{"formula": "trigonal ZrNb3Ga2C2", "sg": "P3m1, No. 156", "xc": "DFT-r2SCAN", "nearest neighbours (Nb–C) [Å]": 2.19, "nearest neighbours (Zr–C) [Å]": 2.27, "nearest neighbours (Nb–Ga) [Å]": 2.82}
{"formula": "trigonal SrLaNi2P2", "sg": "P-3m1, No. 164", "xc": "DFT-r2SCAN", "nearest neighbours (Ni–P) [Å]": 2.29, "nearest neighbours (La–Ni) [Å]": 3.07, "nearest neighbours (Sr–P) [Å]": 3.17}
{"formula": "tetragonal CeU4O10", "sg": "I4/mmm, No. 139", "xc": "r2SCAN+U", "nearest neighbours (U–O) [Å]": 2.32, "nearest neighbours (Ce–O) [Å]": 2.40}
{"formula": "tetragonal CrRh4AuGa2", "sg": "P4/mmm, No. 123", "xc": "DFT-r2SCAN", "nearest neighbours (Cr–Rh) [Å]": 2.58, "nearest neighbours (Rh–Ga) [Å]": 2.58, "nearest neighbours (Rh–Au) [Å]": 2.75}